r²SCAN gives interstitial H (charge +1) in amorphous multicomponent oxide with In, Ga and Zn cations in a mole ratio of 10:1:1 (remark: not checked against measurements; a learned potential made the glass; without the cell's charged background, about 0.2 eV higher per unit of positive charge; with the core hole its sign may differ; some sites aren't minima in HSE06; some sites include a lasting rearrangement of the glass) an initial-state O 1s binding-energy shift (averaged over the O other than a hydroxyl's within 4 Å of the defect, relative to the same atoms without it, mean over 15 sites) of 0.10 eV, an initial-state O 1s binding-energy shift (averaged over the O other than a hydroxyl's within 4 Å of the defect, relative to the same atoms without it, lowest of 15 sites) of -0.05 eV and an initial-state O 1s binding-energy shift (averaged over the O other than a hydroxyl's within 4 Å of the defect, relative to the same atoms without it, highest of 15 sites) of 0.19 eV.

r²SCAN predicts that an O atom (bonded to 2 Ga and 1 Zn; 3.30 Å from the defect) at an O vacancy (charge +2; the missing O was bonded to 1 Ga and 3 Zn; nearest metals Zn at 2.1 Å, Ga at 2.3 Å, Zn at 2.5 Å, Zn at 2.6 Å and Zn at 3.1 Å) in amorphous In-Ga-Zn oxide (In:Ga:Zn = 1:3:6) (remark: not checked against measurements; a learned potential made the glass; includes a lasting rearrangement of the glass; without the cell's charged background, about 0.2 eV higher per unit of positive charge; with the core hole its sign may differ) has an initial-state O 1s binding-energy shift (relative to its element's mean in the defect-free film) of -0.03 eV and an initial-state O 1s binding-energy shift (relative to the same atom without the defect) of -0.20 eV.

r²SCAN predicts that an O atom (bonded to 4 In; 2.53 Å from the defect) at an O vacancy (charge 0; the missing O was bonded to 4 In; nearest metals In at 2.0 Å, In at 2.0 Å, In at 2.4 Å, In at 2.7 Å and In at 4.0 Å) in glassy In2O3 (remark: not checked against measurements; a learned potential made the glass; it may ionize in a larger cell; with the core hole its sign may differ) has an initial-state O 1s binding-energy shift (relative to its element's mean in the defect-free film) of 0.42 eV and an initial-state O 1s binding-energy shift (relative to the same atom without the defect) of 0.24 eV.

r²SCAN predicts that an O atom (bonded to 2 In and 2 Zn; 3.04 Å from the defect) at an O vacancy (charge 0; the missing O was bonded to 2 In and 2 Zn; nearest metals Zn at 1.7 Å, Zn at 1.8 Å, In at 2.4 Å, In at 2.7 Å and Zn at 2.7 Å) in amorphous multicomponent oxide with In, Ga and Zn cations in a mole ratio of 5:1:3 (remark: not checked against measurements; a learned potential made the glass; with the core hole its sign may differ) has an initial-state O 1s binding-energy shift (relative to its element's mean in the defect-free film) of 0.48 eV and an initial-state O 1s binding-energy shift (relative to the same atom without the defect) of 0.12 eV.

r²SCAN gives an O atom (bonded to 4 Zn; to 5 Zn without the defect; 3.59 Å from the defect) at an O vacancy holding one H (charge +1; as H on metal; the missing O was bonded to 1 In, 2 Ga and 1 Zn; nearest metals Ga at 1.7 Å, In at 2.5 Å, Ga at 2.6 Å, Zn at 2.7 Å and Ga at 3.4 Å) in reduced-density amorphous InGaZnO4 (ρ = 5.53 g cm⁻³) (remark: not checked against measurements; a learned potential made the glass; without the cell's charged background, about 0.2 eV higher per unit of positive charge; with the core hole its sign may differ) an initial-state O 1s binding-energy shift (relative to its element's mean in the defect-free film) of 0.27 eV and an initial-state O 1s binding-energy shift (relative to the same atom without the defect) of -0.12 eV.

r²SCAN gives an O atom (bonded to 2 In and 2 Zn; 2.87 Å from the defect) at an O vacancy holding one H (charge +1; as H on metal; the missing O was bonded to 3 In and 1 Zn; nearest metals Zn at 2.0 Å, In at 2.2 Å, In at 2.2 Å, In at 2.7 Å and Zn at 3.3 Å) in amorphous In-Zn-O with In:Zn = 1:1 (remark: not checked against measurements; a learned potential made the glass; without the cell's charged background, about 0.2 eV higher per unit of positive charge; with the core hole its sign may differ) an initial-state O 1s binding-energy shift (relative to its element's mean in the defect-free film) of 0.26 eV and an initial-state O 1s binding-energy shift (relative to the same atom without the defect) of 0.25 eV.

r²SCAN gives an O atom (bonded to 2 In and 2 Zn; 3.39 Å from the defect) at an O vacancy holding one H (charge +1; as H on metal; the missing O was bonded to 3 In and 1 Zn; nearest metals In at 1.9 Å, Zn at 2.0 Å, In at 2.5 Å, In at 3.1 Å and Zn at 3.5 Å) in amorphous multicomponent oxide with In, Ga and Zn cations in a mole ratio of 4:2:3 (remark: not checked against measurements; a learned potential made the glass; without the cell's charged background, about 0.2 eV higher per unit of positive charge; with the core hole its sign may differ) an initial-state O 1s binding-energy shift (relative to its element's mean in the defect-free film) of 0.32 eV and an initial-state O 1s binding-energy shift (relative to the same atom without the defect) of -0.06 eV.

r²SCAN gives an O atom (bonded to 3 In; 2.89 Å from the defect) at interstitial H (charge -1; as a hydroxyl; nearest metals Zn at 2.4 Å, Ga at 2.9 Å, In at 2.9 Å, In at 2.9 Å and In at 3.0 Å) in amorphous In-Ga-Zn oxide (In:Ga:Zn = 2:1:1) (remark: not checked against measurements; a learned potential made the glass; it may ionize in a larger cell; metals trap two of the electrons, and in HSE06 such forms are almost never as stable as charge +1; without the cell's charged background, about 0.2 eV higher per unit of positive charge; with the core hole its sign may differ) an initial-state O 1s binding-energy shift (relative to its element's mean in the defect-free film) of -0.53 eV and an initial-state O 1s binding-energy shift (relative to the same atom without the defect) of -0.18 eV.